r2SCAN+rVV10 predicts that VTcI6 (space group Fdd2) has a ferromagnetic stabilization energy relative to the lowest competing magnetic order of -154 meV per magnetic atom.